compound & symmetry & method & remark & result & measured \\
\hline
YNbO4 & P2/c & SOGGA & without LO-TO splitting & highest-frequency Γ mode without LO–TO splitting 797 cm-1 & YNbO4 (M fergusonite (monoclinic), C2/c): highest zone-centre phonon = 815 cm⁻¹ (powder, Raman-active modes only, Raman spectroscopy) \\
AlAu3 & P4/mmm, #123 & vdW-DF-cx & - & enthalpy of formation -0.20 eV per atom & - \\
BiIn2Al2AsSb2 & Fmm2, #42 & DFT (LDA) & - & average volume per atom 30.1 Å³ per atom & - \\
VRhBa2O6 & Fm-3m, #225 & PET-MAD-S 1.6 (machine-learned potential) & - & average volume per atom 12.4 Å³ per atom & - \\